Computed values

With non-SCC DFTB+LJ (tight binding), we obtain for w-BN (remark: doubtful: it includes the strain energy of another functional's geometry) a relative energy vs. the P63/mmc polymorph of 390.2 meV/atom.

With LAK, we obtain for hexagonal NiSb (P6_3/mmc) (starting from the wurtzite structure) (remark: doubtful: it includes the strain energy of another functional's geometry) a relative energy vs. the P63/mmc polymorph of 268.9 meV/atom.

With PBEsol, we obtain for alpha-NaS a relative energy vs. the P63/mmc polymorph of -0.07 meV/atom.

Calculations on Cu with PBE+D3(BJ) (remark: doubtful: it includes the strain energy of another functional's geometry) yield a relative energy vs. the P63/mmc polymorph of -3.77 meV/atom.

Calculations on orthorhombic Na2O (Pnma) with PBE yield a relative energy vs. the P63/mmc polymorph of -90.91 meV/atom.

With PBE, we obtain for AlN a relative energy vs. the P63/mmc polymorph of -115.3 meV/atom.

Calculations on fluorite-type SiO2 with non-SCC DFTB (tight binding) yield a relative energy vs. the P63/mmc polymorph of 1567 meV/atom.

With optB88-vdW, we obtain for cubic InSe (F-43m) (remark: doubtful: it includes the strain energy of another functional's geometry) a relative energy vs. the P63/mmc polymorph of 222.4 meV/atom.

Calculations on monoclinic MgZn2 (C2/c) with PBE (remark: doubtful: it includes the strain energy of another functional's geometry) yield a relative energy vs. the P63/mmc polymorph of 117.9 meV/atom.

Calculations on hexagonal NbN (P6_3mc) with PW91 (remark: doubtful: it includes the strain energy of another functional's geometry) yield a relative energy vs. the P63/mmc polymorph of 352.5 meV/atom.

Calculations on WC-type VN with r2SCAN (remark: doubtful: it includes the strain energy of another functional's geometry) yield a relative energy vs. the P63/mmc polymorph of -82.42 meV/atom.

Calculations on hexagonal-diamond Ge (P63/mmc) (started as lonsdaleite) with r2SCAN yield a relative energy vs. the P63/mmc polymorph of 7.01 meV/atom.

Calculations on rhombohedral graphite (C) (R-3m configuration 2 prior to optimization) with GFN1-xTB (tight binding) yield a relative energy vs. the P63/mmc polymorph of 0.37 meV/atom.

With PBE, we obtain for CuSe (P4/nmm) (remark: doubtful: it includes the strain energy of another functional's geometry) a relative energy vs. the P63/mmc polymorph of 50.98 meV/atom.

With LDA, we obtain for hexagonal TiGe (P6_3/mmc) (optimized from the NiAs prototype) a relative energy vs. the P63/mmc polymorph of -303.4 meV/atom.

With PET-OMAD-S (machine-learned potential), we obtain for rhombohedral Sn (R-3) a relative energy vs. the P63/mmc polymorph of 23.65 meV/atom.